DFT results

## R-3 BiI3(0001) on R-3 SbI3(0001)
r2SCAN+rVV10 with HSE06 band edges results
VBO (BiI3 relative to SbI3): -0.418 eV
CBO (BiI3 relative to SbI3): -0.605 eV

## CaS(100)/InGaN2(100) [wurtzite (11-20)] interface
r2SCAN+rVV10 with HSE06 band edges results
VBO (CaS relative to InGaN2): -0.763 eV
CBO (CaS relative to InGaN2): 1.04 eV

## CaS(100)/Si3Ge(112) [diamond structure (110)] interface, fit 3
r2SCAN+rVV10 with HSE06 band edges results
VBO (CaS relative to Si3Ge): -2.07 eV
CBO (CaS relative to Si3Ge): 0.498 eV

## NaBr(100)/ZnRh2O4(100) interface
r2SCAN+rVV10 with HSE06 band edges results
VBO (NaBr relative to ZnRh2O4): -1.31 eV
CBO (NaBr relative to ZnRh2O4): 1.09 eV

## LiCl(100)/K2PtCl6(100) interface, fit 2
r2SCAN+rVV10 with HSE06 band edges results
VBO (LiCl relative to K2PtCl6): -1.28 eV
CBO (LiCl relative to K2PtCl6): 3.69 eV

## BaMg2As2(0001)/Bi2O2Se(101) interface
r2SCAN+rVV10 with HSE06 band edges results
VBO (BaMg2As2 relative to Bi2O2Se): 1.05 eV
CBO (BaMg2As2 relative to Bi2O2Se): 1.68 eV

## AlF3(0001)/Te2O5(001) interface, fit 3
r2SCAN+rVV10 with HSE06 band edges results
VBO (AlF3 relative to Te2O5): -2.88 eV
CBO (AlF3 relative to Te2O5): 4.53 eV

## cubic ZrO2(110)/MgSc2S4(110) interface
r2SCAN+rVV10 with HSE06 band edges results
VBO (ZrO2 relative to MgSc2S4): -1.27 eV
CBO (ZrO2 relative to MgSc2S4): 1.12 eV

## Mg2Si(111)/Rb2Te(111) interface
r2SCAN+rVV10 with HSE06 band edges results
VBO (Mg2Si relative to Rb2Te): 1.76 eV
CBO (Mg2Si relative to Rb2Te): -0.224 eV

## ZnO(10-10)/tetragonal ZrO2(001) interface
r2SCAN+rVV10 with HSE06 band edges results
VBO (ZnO relative to ZrO2): 1.36 eV
CBO (ZnO relative to ZrO2): -1.81 eV

## SrO(100)/AlNbO4(20-1) interface, fit 2
r2SCAN+rVV10 with HSE06 band edges results
VBO (SrO relative to AlNbO4): 0.723 eV
CBO (SrO relative to AlNbO4): 0.382 eV

## Cu2O(110)/Si(110) interface, fit 2
r2SCAN+rVV10 with HSE06 band edges results
VBO (Cu2O relative to Si): -0.654 eV
CBO (Cu2O relative to Si): 0.182 eV

## ZrSiO4(100)/ScVO4(100) interface
r2SCAN+rVV10 with HSE06 band edges results
VBO (ZrSiO4 relative to ScVO4): -0.222 eV
CBO (ZrSiO4 relative to ScVO4): 2.13 eV

## LiH(100)/Ca4P2O(001) interface
r2SCAN+rVV10 with HSE06 band edges results
VBO (LiH relative to Ca4P2O): -1.06 eV
CBO (LiH relative to Ca4P2O): 0.871 eV

## BiOCl(001)/MgB7(010) interface
r2SCAN+rVV10 with HSE06 band edges results
VBO (BiOCl relative to MgB7): -2.49 eV
CBO (BiOCl relative to MgB7): -1.28 eV

## P42/mnm MgSb2O6(001) on P42/mnm Bi2MgO6(100)
r2SCAN+rVV10 with HSE06 band edges results
VBO (MgSb2O6 relative to Bi2MgO6): 0.182 eV
CBO (MgSb2O6 relative to Bi2MgO6): 2.39 eV